Crystal	Symmetry	System	Theory	Remark	Result
CdTe0.629Se0.371	F-43m	random alloy	r²SCAN+rVV10	-	energy of mixing 9.1 meV atom⁻¹; ΔH_mix/[x(1 − x)] 0.078 eV per shared site; theoretical density 5.73 g/cm3; excess volume over the linear Vegard interpolation between end members -0.2 %
hexagonal BaTl₂	P6₃/mmc, no. 194	(101̄2)-oriented surface, Tl termination above Tl and 2 Ba	r²SCAN	-	surface energy σ 0.48 J/m2
Sr2ZnGe2OS6	P-421m	neutral S vacancy, site 4e at 0.37 0.87 0.73, S-rich	r²SCAN	-	formation enthalpy 1.64 eV
monoclinic CaTe₂O₅	P2₁/c, no. 14	point defect C_O, reduced coordinates (0.48, 0.61, 0.09), position 4e	HSE	further charges may be stable	(4+/2+) defect level above the top of the valence band 1.84 eV; (4+/2+) defect level below the bottom of the conduction band 2.87 eV; (2+/+) defect level above the top of the valence band 2.25 eV; (2+/+) defect level below the bottom of the conduction band 2.47 eV; (+/0) defect level above the top of the valence band 2.78 eV; (+/0) defect level below the bottom of the conduction band 1.94 eV
Mg2C3	Pnnm	Al on C's site, site 2a at 0 0 0	r²SCAN with HSE06 band edges	further charges may be stable	(3+/2+) defect level above the top of the valence band 0.38 eV; (3+/2+) defect level below the bottom of the conduction band 2.04 eV; (2+/-) defect level above the top of the valence band 0.84 eV; (2+/-) defect level below the bottom of the conduction band 1.58 eV
monoclinic Ba₂Si₃O₈	P2₁, no. 4	point defect Al_Si, 2a position with (x, y, z) = (0.47, 0.53, 0.81)	r²SCAN with HSE06 band edges	-	(0/-) defect level above the top of the valence band 1.23 eV; (0/-) defect level below the bottom of the conduction band 5.06 eV
monoclinic In₆Se₇	P2₁/m, no. 11	point defect V_Se, site 2e, (x, y, z) = (0.16, 0.25, 0.49), μ limit with the lowest defect E_form	r²SCAN+rVV10 with HSE06 band edges	further charges may be stable	E_f(q = +2, EF = E_VBM) 0.89 eV; E_f(q = 0, EF = E_VBM) 1.40 eV
LaNiC2	Amm2	neutral Ni vacancy, Ni-rich	r²SCAN	-	defect formation energy without geometry optimisation 2.10 eV; variation of the total magnetic moment 0.0 μB
monoclinic AlNbO4	C2/m	interstitial H	r²SCAN with HSE06 band edges	-	full width at half maximum of the emission band at 300 K for hole capture at charge 0 0.69 eV
TlMnAs3S6	P31c	(10-10) surface, ending in half a plane of S over S, As, Tl, As, S, 2 S, As, S, 2 Mn, S, As, 2 S, S, As, Tl, As, S, 2 S and S	r²SCAN	-	surface energy σ 0.10 J/m2
rhombohedral Tm₆ReO₁₂	R3̄, no. 148	(0001)-oriented surface, 3 O termination above 3 O and 3 Tm	r²SCAN	-	surface energy σ 0.97 J/m2
rhombohedral LaAlO₃	-	nearest-neighbor Sr_La–N_O pair	HSE	-	total spin moment for q = +3 1 μB; total spin moment for q = +2 0 μB; total spin moment for q = -1 1 μB; total spin moment for q = -2 0 μB